Simulation summary

Calculations on the combined attack of HF and H₃O⁺ on Si(OH)₃–OB(OH)₂ with Si–O bond rupture in water (molecular model of borosilicate glass) (associative route in 1 M pre-associated etchant with 3 extra explicit solvent waters) with LC-ωPBE-D3(BJ)/SMD//B3LYP-D4 (remark: this method missed its lab check; the change with temperature is unreliable) yield a log10 of the Eyring rate per bond in s⁻¹ (80 °C, 1 mol/L of preassociated etchant) of 2.1.
With PBE0-D3(BJ)/SMD//B3LYP-D4, we obtain for H₃O⁺-assisted Si–Ge bond oxidation by H₂O₂ in aqueous solution for the Si(GeH₃)(OH)₂-GeH₃ cluster model of SiGe (stepwise oxidation by 1 molar preassociated etchant with 3 added explicit waters) (remark: this method missed its lab check; the change with temperature is unreliable; ωB97M-V's barriers for Ge and SiGe are far above those from measured etch rates) a log10 of the Eyring rate per bond in s⁻¹ (80 °C, 1 mol/L of preassociated etchant) of 1.8.
With DLPNO-CCSD(T)/CBS//B3LYP-D4 plus ωB97M-V/SMD solvation, we obtain for the aqueous cleavage of the Si-F bond of Si(OSiH3)3-F (a cluster model of fluorinated SiO2) by acid hydrolysis with H3O⁺ (3 additional explicit water molecules, 1 M etchant, associative mechanism) (remark: this method missed its lab check; the change with temperature is unreliable; probably too high, as the hydronium must stay beside the bond) a log10 of the Eyring rate per bond in s⁻¹ (80 °C, 1 mol/L of etchant) of -7.2 and a log10 of the Eyring rate per bond in s⁻¹ (160 °C, 1 mol/L of etchant) of -5.5.
Calculations on the aqueous cleavage of the Ga-O bond of Ga(OH)F(H2O)-OGa(OH)2(H2O) (a cluster model of Ga2O3) by acid hydrolysis with H3O⁺ (3 further explicit waters, etchant at 1 mol/L, hydrolysis) with LC-ωPBE-D3(BJ)/SMD//B3LYP-D4 (remark: this method missed its lab check; the change with temperature is unreliable; the metal has fewer neighbors than in many solids, so may react far more easily than its film; the metal may hold too few waters; ωB97M-V's barriers on metals are below measured ones; forms with a further bridge, which can be much lower, were left out) yield a log10 of the Eyring rate per bond in s⁻¹ (80 °C, 1 mol/L of etchant) of 6.1 and a log10 of the Eyring rate per bond in s⁻¹ (160 °C, 1 mol/L of etchant) of 5.1.
Calculations on the aqueous cleavage of the Si-C bond of SiF3-CH3 (a cluster model of a low-k organosilicate) by acid hydrolysis with H3O⁺ (no further explicit waters, etchant at 1 mol/L, direct path with no adduct) with r2SCAN-D4/SMD//B3LYP-D4 (remark: this method missed its lab check; the change with temperature is unreliable; with so few waters the separated reactants lie too high, so the etchant seems too reactive) yield a log10 of the Eyring rate per bond in s⁻¹ (80 °C, 1 mol/L of etchant) of -14.1 and a log10 of the Eyring rate per bond in s⁻¹ (160 °C, 1 mol/L of etchant) of -10.2.
Calculations on Si-Si scission by HF₂⁻(aq) (Si model cluster: SiH₂(OH)-SiH(SiH₃)₂) (3 additional explicit water molecules, 1 M etchant, associative mechanism) with ωB97M-V/C-PCM//B3LYP-D4 (remark: this method missed its lab check; the change with temperature is unreliable) yield a log10 of the Eyring rate per bond in s⁻¹ (80 °C, 1 mol/L of etchant) of 3.3.
Calculations on the wet-etch step in which aqueous OH⁻ breaks the Si-N bond of the SiBN cluster model Si(NH₂)₃-NHBH₂ (3 additional explicit water molecules, 1 M etchant, associative mechanism) with PBE0-D3(BJ)/SMD//B3LYP-D4 (remark: this method missed its lab check; the change with temperature is unreliable; ωB97M-V's Si-N barriers are far below those from measured etch rates) yield a log10 of the Eyring rate per bond in s⁻¹ (80 °C, 1 mol/L of etchant) of 1.1.
Calculations on the aqueous cleavage of the Si-Si bond of Si(OH)3-SiH2OH (a cluster model of silicon) by F⁻ (3 further explicit waters, etchant at 1 mol/L, associative path) with LC-ωPBE-D3(BJ)/SMD//B3LYP-D4 (remark: this method missed its lab check; the change with temperature is unreliable; a lower path may exist) yield a log10 of the Eyring rate per bond in s⁻¹ (80 °C, 1 mol/L of etchant) of -1.0.
With PBE0-D3(BJ)/SMD//B3LYP-D4, we obtain for Al–O bond cleavage in Al(OH)₂(H₂O)-OAl(OH)₂(H₂O) (Al₂O₃ cluster model) by acetic acid in aqueous solution (3 additional explicit H₂O, etchant at 1 mol L⁻¹, path starting with binding of the new group at the metal center) (remark: this method missed its lab check; the change with temperature is unreliable; the metal has fewer neighbors than in many solids, so may react far more easily than its film; the metal may hold too few waters; ωB97M-V's barriers on metals are below measured ones; forms with a further bridge, which can be much lower, were left out) a log10 of the Eyring rate per bond in s⁻¹ (80 °C, 1 mol/L of etchant) of 5.5.
Calculations on the aqueous cleavage of the Si-O bond of Si(OSiH3)2(OH)-OSiH3 (a cluster model of SiO2) by HF with H3PO4 (3 further explicit waters, etchant at 1 mol/L, its parts already together, associative path) with ωB97M-V/C-PCM//B3LYP-D4 (remark: this method missed its lab check; the change with temperature is unreliable) yield a log10 of the Eyring rate per bond in s⁻¹ (80 °C, 1 mol/L of preassociated etchant) of 0.9 and a log10 of the Eyring rate per bond in s⁻¹ (160 °C, 1 mol/L of preassociated etchant) of 1.0.
With ωB97M-V/C-PCM//B3LYP-D4, we obtain for the splitting of In(OH)F(H₂O)-OIn(OH)₂(H₂O) (In₂O₃ model cluster) at the In–O bond by H₂O₂ (its O–O bond remaining unbroken) under aqueous conditions (3 additional explicit H₂O, etchant at 1 mol L⁻¹, path starting with binding of the new group at the metal center) (remark: this method missed its lab check; the change with temperature is unreliable; the metal has fewer neighbors than in many solids, so may react far more easily than its film; the metal may hold too few waters; ωB97M-V's barriers on metals are below measured ones; forms with a further bridge, which can be much lower, were left out) a log10 of the Eyring rate per bond in s⁻¹ (80 °C, 1 mol/L of etchant) of 5.2.
Calculations on the aqueous cleavage of the Ga-O bond of Ga(OH)2(H2O)-OSi(OH)3 (a cluster model of a silicate of Ga) by F⁻ (3 further explicit waters, etchant at 1 mol/L, a path on which the metal first binds the new group) with r2SCAN-D4/SMD//B3LYP-D4 (remark: this method missed its lab check; the change with temperature is unreliable; the metal has fewer neighbors than in many solids, so may react far more easily than its film; the metal may hold too few waters; ωB97M-V's barriers on metals are below measured ones; forms with a further bridge, which can be much lower, were left out) yield a log10 of the Eyring rate per bond in s⁻¹ (80 °C, 1 mol/L of etchant) of 6.5.
With LC-ωPBE-D3(BJ)/SMD//B3LYP-D4, we obtain for the aqueous cleavage of the Si-N bond of Si(NH2)-NH at a corner of the cage Si4(NH)6, whose other corners bear H (a cluster model of silicon nitride) by F⁻ (3 further explicit waters, etchant at 1 mol/L, associative path) (remark: this method missed its lab check; the change with temperature is unreliable; ωB97M-V's Si-N barriers are far below those from measured etch rates) a log10 of the Eyring rate per bond in s⁻¹ (80 °C, 1 mol/L of etchant) of 2.6.
Calculations on the aqueous cleavage of the Si-O bond of Si(OH)3-OSiH3 (a cluster model of SiO2) by F⁻ (no further explicit waters, etchant at 1 mol/L, associative path) with r2SCAN-D4/SMD//B3LYP-D4 (remark: this method missed its lab check; the change with temperature is unreliable; with so few waters the separated reactants lie too high, so the etchant seems too reactive) yield a log10 of the Eyring rate per bond in s⁻¹ (80 °C, 1 mol/L of etchant) of 7.2.
Calculations on In–P bond cleavage in InCl₂(H₂O)-PH₂ (a cluster model of InP) by HBr in aqueous solution (route starting with metal binding of the new group, in 1 M pre-associated etchant with 3 extra explicit solvent waters) with ωB97M-V/C-PCM//B3LYP-D4 (remark: this method missed its lab check; the change with temperature is unreliable; the metal has fewer neighbors than in many solids, so may react far more easily than its film; the metal may hold too few waters; ωB97M-V's barriers on metals are below measured ones) yield a log10 of the Eyring rate per bond in s⁻¹ (80 °C, 1 mol/L of preassociated etchant) of 6.4.
With PBE0-D3(BJ)/SMD//B3LYP-D4, we obtain for aqueous-phase HF attack on a GeH(GeH₃)F–H cluster representing germanium with cleavage of the Ge–H bond (3 additional explicit water molecules, 1 M etchant, associative mechanism) (remark: this method missed its lab check; the change with temperature is unreliable; ωB97M-V's barriers for Ge and SiGe are far above those from measured etch rates) a log10 of the Eyring rate per bond in s⁻¹ (80 °C, 1 mol/L of etchant) of -6.1.
With DLPNO-CCSD(T)/CBS//B3LYP-D4 plus ωB97M-V/SMD solvation, we obtain for the aqueous cleavage of the Si-H bond of SiH(SiH3)2-H (a cluster model of silicon) by HO2⁻ (keeping its O-O bond) (3 additional explicit water molecules, 1 M etchant, associative mechanism) (remark: this method missed its lab check; the change with temperature is unreliable) a log10 of the Eyring rate per bond in s⁻¹ (80 °C, 1 mol/L of etchant) of -0.5.
Calculations on the aqueous cleavage of the Mo-O bond of MoO2(OH)-OMoO2OH (a cluster model of MoO3) by NH2OH (by its O) (3 further explicit waters, etchant at 1 mol/L, a path on which the metal first binds the new group) with r2SCAN-D4/SMD//B3LYP-D4 (remark: this method missed its lab check; the change with temperature is unreliable; rough, as its top isn't a saddle; the metal has fewer neighbors than in many solids, so may react far more easily than its film; the metal may hold too few waters; ωB97M-V's barriers on metals are below measured ones; forms with a further bridge, which can be much lower, were left out) yield a log10 of the Eyring rate per bond in s⁻¹ (80 °C, 1 mol/L of etchant) of 5.9.
Calculations on the aqueous cleavage of the Si-C bond of Si(OH)3-CH2NH2 (a cluster model of a low-k film, as made or after a plasma) by HF (3 additional explicit water molecules, 1 M etchant, associative mechanism) with r2SCAN-D4/SMD//B3LYP-D4 (remark: this method missed its lab check; the change with temperature is unreliable) yield a log10 of the Eyring rate per bond in s⁻¹ (80 °C, 1 mol/L of etchant) of -4.1.
With ωB97M-V/C-PCM//B3LYP-D4, we obtain for water-induced Ga–N bond scission in aqueous Ga(OH)₂(H₂O)-NH₂ (a molecular model of GaN) (pure-water hydrolysis, 3 explicit water molecules added) (remark: this method missed its lab check; the change with temperature is unreliable; the metal has fewer neighbors than in many solids, so may react far more easily than its film; the metal may hold too few waters; ωB97M-V's barriers on metals are below measured ones) a log10 of the Eyring rate per bond in s⁻¹ (80 °C, in pure water) of 5.7 and a log10 of the Eyring rate per bond in s⁻¹ (160 °C, in pure water) of 5.5.
With PBE0-D3(BJ)/SMD//B3LYP-D4, we obtain for the wet-etch step in which aqueous HF₂⁻ breaks the Nb-O bond of the Nb₂O₅ cluster model NbO(OH)₂-ONbO(OH)₂ (3 additional explicit H₂O, etchant at 1 mol L⁻¹, path starting with binding of the new group at the metal center) (remark: this method missed its lab check; the change with temperature is unreliable; the metal has fewer neighbors than in many solids, so may react far more easily than its film; the metal may hold too few waters; ωB97M-V's barriers on metals are below measured ones; forms with a further bridge, which can be much lower, were left out) a log10 of the Eyring rate per bond in s⁻¹ (80 °C, 1 mol/L of etchant) of 8.0.
With ωB97M-V/C-PCM//B3LYP-D4, we obtain for the aqueous cleavage of the Si-H bond of Si(GeH3)(OH)2-H (a cluster model of SiGe) by water (3 further explicit waters, in pure water, associative path) (remark: this method missed its lab check; the change with temperature is unreliable) a log10 of the Eyring rate per bond in s⁻¹ (80 °C, in pure water) of -3.7 and a log10 of the Eyring rate per bond in s⁻¹ (160 °C, in pure water) of -2.2.
With r2SCAN-D4/SMD//B3LYP-D4, we obtain for the aqueous cleavage of the Si-N bond of Si(OH)2-NH in the ring Si(OH)2NH(SiH2NH) (a cluster model of silicon nitride) by acid hydrolysis with H3O⁺ (3 further explicit waters, etchant at 1 mol/L, associative path) (remark: this method missed its lab check; the change with temperature is unreliable; ωB97M-V's Si-N barriers are far below those from measured etch rates) a log10 of the Eyring rate per bond in s⁻¹ (80 °C, 1 mol/L of etchant) of 10.3 and a log10 of the Eyring rate per bond in s⁻¹ (160 °C, 1 mol/L of etchant) of 9.2.
Calculations on the wet-etch step in which aqueous OH⁻ breaks the W-O bond of the WO₃ cluster model WO₂(OH)-OWO₂OH (1 further explicit water, etchant at 1 mol/L, hydrolysis) with LC-ωPBE-D3(BJ)/SMD//B3LYP-D4 (remark: this method missed its lab check; the change with temperature is unreliable; the metal has fewer neighbors than in many solids, so may react far more easily than its film; the metal may hold too few waters; with so few waters the separated reactants lie too high, so the etchant seems too reactive; ωB97M-V's barriers on metals are below measured ones; forms with a further bridge, which can be much lower, were left out) yield a log10 of the Eyring rate per bond in s⁻¹ (80 °C, 1 mol/L of etchant) of 11.5.
With PBE0-D3(BJ)/SMD//B3LYP-D4, we obtain for the aqueous cleavage of the Si-Si bond of Si(SiH3)(PH2)(OH)-SiH3 (a cluster model of silicon with phosphorus) by OH⁻ (3 additional explicit water molecules, 1 M etchant, associative mechanism) (remark: this method missed its lab check; the change with temperature is unreliable) a log10 of the Eyring rate per bond in s⁻¹ (80 °C, 1 mol/L of etchant) of 2.8.
With r2SCAN-D4/SMD//B3LYP-D4, we obtain for the aqueous cleavage of the Si-Si bond of SiH2(OH)-SiH2PH2 (a cluster model of phosphorus-doped silicon) by HF (3 further explicit waters, etchant at 1 mol/L, associative path) (remark: this method missed its lab check; the change with temperature is unreliable) a log10 of the Eyring rate per bond in s⁻¹ (80 °C, 1 mol/L of etchant) of -0.9.
With ωB97M-V/C-PCM//B3LYP-D4, we obtain for the aqueous cleavage of the Si-O bond of Si(OH)3-OH by H3PO4 (3 further explicit waters, etchant at 1 mol/L, associative path) (remark: this method missed its lab check; the change with temperature is unreliable) a log10 of the Eyring rate per bond in s⁻¹ (80 °C, 1 mol/L of etchant) of 2.0 and a log10 of the Eyring rate per bond in s⁻¹ (160 °C, 1 mol/L of etchant) of 2.0.
With PBE0-D3(BJ)/SMD//B3LYP-D4, we obtain for the aqueous cleavage of the Si-H bond of Si(OSiH3)(SiH3)(OH)-H (a cluster model of silicon with oxygen) by HF (3 additional explicit water molecules, 1 M etchant, associative mechanism) (remark: this method missed its lab check; the change with temperature is unreliable) a log10 of the Eyring rate per bond in s⁻¹ (80 °C, 1 mol/L of etchant) of 1.7.
Calculations on aqueous Ti–N bond cleavage by HF and H₃O⁺ in the Ti(OH)₃-NH₂ cluster model of an oxidized titanium nitride surface (route starting with metal binding of the new group, in 1 M pre-associated etchant with 3 extra explicit solvent waters) with PBE0-D3(BJ)/SMD//B3LYP-D4 (remark: this method missed its lab check; the change with temperature is unreliable; the metal has fewer neighbors than in many solids, so may react far more easily than its film; the metal may hold too few waters; ωB97M-V's barriers on metals are below measured ones) yield a log10 of the Eyring rate per bond in s⁻¹ (80 °C, 1 mol/L of preassociated etchant) of 6.9.
With r2SCAN-D4/SMD//B3LYP-D4, we obtain for Si-H bond breaking in SiH₃-H (etch species: HF₂⁻, solvent: water) (3 additional explicit water molecules, 1 M etchant, associative mechanism) (remark: this method missed its lab check; the change with temperature is unreliable) a log10 of the Eyring rate per bond in s⁻¹ (80 °C, 1 mol/L of etchant) of 1.7.
Calculations on aqueous-phase silicon–oxygen bond scission by OH⁻ in silicon oxynitride modeled as the Si(NH₂)(OH)₂-OSiH₃ cluster (3 additional explicit water molecules, 1 M etchant, associative mechanism) with r2SCAN-D4/SMD//B3LYP-D4 (remark: this method missed its lab check; the change with temperature is unreliable) yield a log10 of the Eyring rate per bond in s⁻¹ (80 °C, 1 mol/L of etchant) of 5.9.
Calculations on the aqueous cleavage of the Ge-Ge bond of GeH(GeH3)2-GeH3 (a cluster model of germanium) by water (3 further explicit waters, in pure water, direct path with no adduct) with r2SCAN-D4/SMD//B3LYP-D4 (remark: this method missed its lab check; the change with temperature is unreliable; rough, as its top isn't a saddle; ωB97M-V's barriers for Ge and SiGe are far above those from measured etch rates) yield a log10 of the Eyring rate per bond in s⁻¹ (80 °C, in pure water) of -14.2 and a log10 of the Eyring rate per bond in s⁻¹ (160 °C, in pure water) of -10.5.